Simulation summary

Compound & Case & Theory & Remark & Result \\
\hline
a-InGaZnO$_4$ & O atom (bonded to 1 In, 1 Ga and 1 Zn; 2.93 Å from the defect) at interstitial H (charge -1; as H on metal; nearest metals In at 1.8 Å, Zn at 2.0 Å, Ga at 2.9 Å, Ga at 3.0 Å and Ga at 3.2 Å) & LAK on r2SCAN geometries & such values missed their lab check; a learned potential made the glass; usually not the lowest form at this charge; includes a lasting rearrangement of the glass & ¹⁷O quadrupolar coupling constant C_Q 4.95 MHz \\
amorphous oxide with a metal composition of In:Ga:Zn = 2:2:1 & O atom (bonded to 1 In, 1 Ga and 1 Zn; 3.13 Å from the defect) at interstitial H (charge -1; as H on metal; nearest metals Ga at 1.6 Å, In at 2.5 Å, Zn at 3.3 Å, Zn at 3.3 Å and In at 3.3 Å) & r²SCAN & such values missed their lab check; a learned potential made the glass; usually not the lowest form at this charge & ¹⁷O quadrupolar coupling constant C_Q 4.79 MHz; asymmetry parameter η of the electric field gradient tensor 0.84 \\
a-In$_2$O$_3$ & O atom (bonded to 4 In; 2.58 Å from the defect) at an O vacancy holding two H (charge +2; as one H on metal and a hydroxyl; the missing O was bonded to 4 In; nearest metals In at 2.0 Å, In at 2.3 Å, In at 2.4 Å, In at 3.0 Å and In at 3.7 Å) & LAK on r2SCAN geometries & such values missed their lab check; a learned potential made the glass & ¹⁷O quadrupolar coupling constant C_Q -2.02 MHz \\
a-InZnO (In:Zn = 2:1) & O atom (bonded to 3 In; 1.90 Å from the defect) at interstitial H (charge -1; as a hydroxyl; nearest metals In at 2.5 Å, In at 2.8 Å, In at 2.8 Å, In at 3.1 Å and In at 3.4 Å) & r²SCAN & such values missed their lab check; a learned potential made the glass; metals trap two of the electrons, and in HSE06 such forms are almost never as stable as charge +1; includes a lasting rearrangement of the glass & ¹⁷O quadrupolar coupling constant C_Q 4.00 MHz; asymmetry parameter η of the electric field gradient tensor 0.75 \\